Simulation summary

According to DFT (r2SCAN), RuNb₄S₈ (space group P6₃/mmc, no. 194) has a Ru 4d orbital occupancy per atom of 7.0, a centroid of the occupied Ru 4d PDOS (E_F = 0) of -2.69 eV, a Nb 4d orbital occupancy per atom of 4.1, a S 3p orbital occupancy per atom of 4.4 and a centroid of the occupied S 3p PDOS (E_F = 0) of -3.96 eV.